## Mg4Ir2GeSi in P-6m2, Bi substituting for Ge, 1 in 4
HSE06 hybrid DFT results
mean density of states in a window of roughly ±0.4 eV centred on EF: 0.188 states/eV per atom

## manganese titanium oxide Mn2Ti3O8 in C2/m
SOGGA results
remark: not the ground state
harmonic mean of the directional hole effective masses: 2.416 m_e
max. atomic spin moment ms: 4.399 μ_B